According to harmonic transition-state theory on optB88-vdW//rev-vdW-DF2, CH3C(O)2CHC(CH2)O* → CH3C(O)2CHC(CH)O* + H* on Mo(110) (remark: the same calculation in rev-vdW-DF2 missed its lab check on barriers) has a log10 k_fwd (s⁻¹) at 200 °C of 6.0, a log10 k_fwd (s⁻¹) at 300 °C of 7.3, a log10 k_fwd (s⁻¹) at 400 °C of 8.1 and a common logarithm of the rate constant of the back reaction in s⁻¹ per site, at 300 °C and unit coverages of 4.3.
According to ωB97X-D3(BJ), gaseous B(NH2)2 (name: diamidoboron) has a ZPVE of 1.501 eV, an ω_min (harmonic) of 283 cm⁻¹ and a highest harmonic vibrational frequency of 3724 cm⁻¹.
According to ωB97M-V without VV10//ωB97X-D3(BJ), gaseous GaMe (name: methylgallium) (remark: not checked against measurements) has an average static electronic dipole polarizability of 8.10 Å³.
At the r2SCAN+rVV10//rev-vdW-DF2 level, H abstraction from adsorbed BH2OC(CF3)(CHC(CF3)(O)), giving BHOC(CF3)(CHC(CF3)(O))* + H*, on Ir(111) (remark: not checked against measurements; a bond is so stretched that an adsorbate may be little more than its pieces) shows a ΔE_rxn (species adsorbed separately) of -0.45 eV.
At the harmonic transition-state theory on rev-vdW-DF2 level, Mo(NH)Cl4(ad) → Mo(NH)Cl3(ad) + Cl(ad) on β-Mo2N(001) (Mo/N-terminated) (remark: this method missed its lab check on barriers) shows a log10 k_fwd (s⁻¹) at 200 °C of 10.7, a log10 k_fwd (s⁻¹) at 300 °C of 11.2 and a log10 k_fwd (s⁻¹) at 400 °C of 11.4.
At the RPBE + a Boltzmann size-effect model level, C11b tungsten silicide (monocrystalline, zero surface specularity, mean over crystallographic orientations) (remark: not checked against measurements; its bulk resistivity comes from a calculation that missed its lab check) shows a resistivity at 295 K for a film thickness of 5 nm of 56.6 uOhm cm, a resistivity at 295 K for a film thickness of 10 nm of 36.4 uOhm cm, a resistivity at 295 K for a film thickness of 20 nm of 25.1 uOhm cm and a resistivity at 295 K for a film thickness of 50 nm of 17.5 uOhm cm.
At the PBEsol level, Pt2Mo-type Ni2V in Immm (r²SCAN geometry, a < b < c setting) shows an a-axis ρ₀λ figure of merit in the constant-mean-free-path approximation of 4.26 ×10⁻¹⁶ Ω m², a resistivity–mean free path product for transport along b, constant-λ approximation of 6.43 ×10⁻¹⁶ Ω m², a ρ₀λ product along c (constant mean free path approximation) of 18.3 ×10⁻¹⁶ Ω m² and a ρλ (constant λ, from direction-averaged σ) of 6.75 ×10⁻¹⁶ Ω m².
At the PBE0-D3(BJ)//ωB97X-D3(BJ) level, the gas-phase dissociation SiFCl2 → SiFCl + Cl (remark: not checked against measurements) shows a bond dissociation energy at 0 K of 2.91 eV.
At the HSE06 level, a zirconium-for-lanthanum substitution in hexagonal lanthanum sesquioxide in P-3m1 (μ_tot(q = 0) = 1 μB, μ_tot(q = -1) = 0 μB) (remark: such barriers missed their lab check, and real ones can be far lower) shows a classical thermal barrier for electron capture from the 1D configuration-coordinate model, starting charge state 0 of 0.02 eV and a Marcus electron-capture barrier, q = 0 of 0.03 eV.
At the HSE06-D3(BJ)//r2SCAN+rVV10 level, the reaction Ga(CH3)3(g) + H* → Ga(CH3)2* + CH4(g) (exchange with a surface group; the molecule's C atom bonds to the surface group's H atom, and the rest of the molecule stays on the surface) at a surface Al atom on H-covered AlN(0001) (H on three top atoms in four, 1.00 nm² cell) (remark: not checked against measurements; other bonds change too) shows an Ea from the start of the path of 3.02 eV and a relative energy of the transition state (zero = separated reactants) of 0.93 eV.
According to r2SCAN+rVV10, the hcp Ru(0001) / one sheet of graphene / hcp Ru(0001) junction (listed from the bottom up, matched at 13:16:13 surface cells, strained by up to 0.5%, each crystal's close-packed rows turned from the last one's by 14° then 14°, taking the sheet's zigzag rows) (remark: the same calculation in r2SCAN missed its lab check; an idealized interface; a layer is distorted or partly rebuilt) has a work of adhesion (between the graphene and the upper Ru) of 1.39 J/m².
According to r²SCAN, (Li, Nb) co-doped layered hexagonal GaN with 8.33% Li and 8.33% Nb on the cation sites, layers held flat (0 GPa, Ga40Li4Nb4N48 quasirandom supercell, single configuration) (remark: not checked against measurements) has an energy referenced to the wurtzite polymorph of 271.7 meV per formula unit.
According to r2SCAN ΔSCF on HSE06 geometries, a Si atom (bonded to 4 O at 1.59 to 1.76 Å; 1.8 Å from the defect's centre; 4.3 Å into the amorphous SiO2 from the interface at the Ga face (0001) of GaN) at an O vacancy (charge +2; 4.4 Å into the amorphous SiO2 from the interface at the Ga face (0001) of GaN) in a stack of SiO2 on the polar faces of GaN (remark: atoms' shifts narrowly missed their lab check; one small model of the interface; includes a wider rearrangement of the stack; atoms move off their sites; the defect has rebonded away from its first site; the frozen core made Si's shifts 12% too large in test molecules) has a Si 2p core-level shift (CLS) referenced to the same atom in the defect-free cell of 1.33 eV.
According to ωB97M-V//ωB97X-D3(BJ), gaseous TaCl4I (name: tetrachloroiodotantalum) has a change in cation energy upon geometry optimization from the neutral structure of -0.76 eV and an energy change on structural relaxation of the anion after vertical electron attachment of -0.29 eV.
According to DD-RSH-CAM, a silicon interstitial in CuAu-ordered Ga0.5Al0.5As in P-4m2 (chemically ordered alloy) (remark: a further charge may be stable; a lower state may be missing; this method missed its lab check) has a lowest thermodynamically stable charge state of 0.00 e.
According to r2SCAN+rVV10, CF3 on clean Cu(111) (undissociated, 1.14 molecules/nm²) has a total Bader charge summed over the adsorbate atoms, net of nuclear charge of -0.49 e, a ΔΦ of 0.54 eV and a size of the Hirshfeld-partitioned spin moment on the adsorbed species of 0.00 μB.
At the r2SCAN+rVV10 level, the reaction B2H6(g) → BH3* + BH3(g) (dissociative adsorption; one BH3 stays on the Si atom) at the two atoms of one dimer (bare Si and bare P) on otherwise H-covered Si(001)-2×1 (2.36 nm² cell) shows a ZPE(adsorbed state before reaction) − ZPE(separated reactants) of 0.03 eV and a ΔZPE of reaction (separated reactants → separated products) of -0.24 eV.
According to B3LYP-D4/C-PCM, the fifth intermediate in the aqueous cleavage of the Si-N bond of Si(NH2)2-NH in the ring Si(NH2)2NH(SiH2NH)2 (a cluster model of silicon nitride) by acid hydrolysis with H3O⁺ (3 further explicit waters, etchant at 1 mol/L, associative path; at this point: adduct) has a Si-N bond distance (bond to the leaving group) of 1.880 Å, a length of the new Si-O bond of 1.583 Å and a new bond–leaving group bond angle of 120 °.
At the harmonic transition-state theory on rev-vdW-DF2 level, the reaction RuO(EtCp)* → RuO* + (EtCp)* on Ru(10-15) (remark: this method missed its lab check on barriers; the barrier may be too low, as DFT didn't follow the whole path) shows a log10 k_fwd (s⁻¹) at 200 °C of 8.8, a log10 k_fwd (s⁻¹) at 300 °C of 9.6, a log10 k_fwd (s⁻¹) at 400 °C of 10.1 and a common logarithm of the rate constant of the back reaction in s⁻¹ per site, at 300 °C and unit coverages of 6.6.
According to harmonic transition-state theory on r2SCAN+rVV10//rev-vdW-DF2, the reaction AlH(CH3)2I* + ScI2* → AlH(CH3)I* + Sc(CH3)I2* on Al/Sc-terminated Al3Sc(111) (remark: the same calculation in rev-vdW-DF2 missed its lab check on barriers; close to its periodic image, so may depend on the cell's size; only an estimate, as no saddle converged) has a log10 of the forward rate coefficient in s⁻¹ per surface site at 200 °C, for unit coverages of the reactants of 11.2, a log10 of the forward rate coefficient in s⁻¹ per surface site at 300 °C, for unit coverages of the reactants of 11.6, a log10 of the forward rate coefficient in s⁻¹ per surface site at 400 °C, for unit coverages of the reactants of 11.8 and a common logarithm of the rate constant of the back reaction in s⁻¹ per site, at 300 °C and unit coverages of 8.7.
According to transition-state theory on optB88-vdW//r2SCAN+rVV10 (no better than guessing on published processes), the initial uptake of tricarbonyl(trimethylenemethane)ruthenium after the inhibitor acetylacetone (enol) (100 Pa; a full layer wherever it stays) on pair of bare Ru(0001) and, as its reference, amorphous HfO2 with 6.7 OH/nm² (10 Pa precursor partial pressure) (remark: r2SCAN+rVV10 missed its lab check on sticking probabilities; first steps on ideal surfaces, not a film's selectivity; one patch of a glass that a learned potential made; this approach missed its lab check on selectivity; uptake on Ru(0001) is rough) has a log10 uptake rate on Ru(0001) minus log10 uptake rate on HfO2 at 150 °C of 13.8, a log10 uptake rate on Ru(0001) minus log10 uptake rate on HfO2 at 250 °C of 11.1 and a log10 uptake rate on Ru(0001) minus log10 uptake rate on HfO2 at 350 °C of 9.2.
According to HSE06, LuNi2Si2 in I4/mmm (remark: not checked against measurements) has an a-axis ρ₀λ figure of merit in the constant-mean-free-path approximation of 11.8 ×10⁻¹⁶ Ω m², a ρ₀λ product along c (constant mean free path approximation) of 7.08 ×10⁻¹⁶ Ω m² and an orientation-averaged ρ₀λ figure of merit in the constant-mean-free-path approximation of 9.66 ×10⁻¹⁶ Ω m².
At the scalar-relativistic CCSD(T) level, a homonuclear pair of neutral barium atoms in isolation (lowest electronic state found, relative to the separated-atom limit) (remark: not checked against measurements) shows a V(r = 1.6 Å) of 52.05 eV, a V(r = 1.8 Å) of 27.80 eV, a V(r = 2 Å) of 14.81 eV, a V(r = 2.2 Å) of 7.892 eV, a V(r = 2.4 Å) of 4.286 eV and a V(r = 2.6 Å) of 2.475 eV.
According to optB88-vdW//rev-vdW-DF2, the reaction CH3C(CH2)NCCHN* → CH3C(CH)NCCHN* + H* on Co/Si-terminated CoSi(100) (remark: not checked against measurements) has a ΔE_rxn (species adsorbed separately) of 0.51 eV.